Simulation summary

Within r2SCAN, ZrNbRe2 in P4/mmm (+3.38% shear strain between [100] and [001]) is found to have a calculated electronic band gap of 0.00 eV.

Within HSE06, TiNb2Pt in Ama2 is found to have a calculated electronic band gap of 0.00 eV.

Within LDA, Cd$_{2}$ZnO$_{3}$ in #9 is found to have a calculated electronic band gap of 0.00 eV.

Within HSE06, Ga4Sb3As in P3m1 is found to have a calculated electronic band gap of 0.00 eV. In experiments on GaAs0.25Sb0.75 (alloy, F-43m), the band gap is 0.68 eV (polycrystal, 300 K, optical).

BeCd$_{3}$Se$_{4}$ in #121 was studied in SCAN0, where its calculated electronic band gap equals 2.94 eV.

Within PBEsol, Ba$_{2}$Pd$_{2}$TeSe in #12 is found to have a calculated electronic band gap of 0.00 eV.

Within evGW@r2SCAN, CdIn$_{2}$SiN$_{4}$ in #121 (at 10 GPa) is found to have a calculated electronic band gap of 2.01 eV.

Within HSE06, SrZn$_{2}$GaSi in #107 (+0.8% uniaxial strain along [100]) is found to have a calculated electronic band gap of 0.00 eV.